First-principles data

SrAg2Te2 (strontium silver telluride) (I4/mmm), (100) face, slab thickness = 4.2 Å by HLE17 -> E_vac − E_CBM 3.9 eV
Li3LaAs2 (lithium lanthanum arsenide) (P-3m1), (10-10) face, slab thickness = 14.9 Å by r²SCAN+D3(BJ) -> E_vac − E_CBM 3.4 eV
BaAgSbSe3(010) surface (P21/m), slab thickness = 10.6 Å by BLYP -> E_vac − E_CBM 3.2 eV
Pb2SSe(101) surface (I41/amd), slab thickness = 10.7 Å by HSE06 -> E_vac − E_CBM 3.2 eV
half-Heusler TiNiGe(110) surface, slab thickness = 7.9 Å by r2SCAN -> E_vac − E_CBM 4.1 eV
NaLi2CrO4 (I-42m), (100) surface, 5.0 Å film by r2SCAN -> E_vac − E_CBM 3.7 eV
La2ScTiO6 (lanthanum scandium titanium oxide) (P21/c), (010) face, slab thickness = 8.5 Å by r²SCAN+D3(BJ)-ATM -> E_vac − E_CBM 2.2 eV
Cd5S3SeTe(010) surface (Imm2), slab thickness = 4.3 Å by r2SCAN -> E_vac − E_CBM 3.6 eV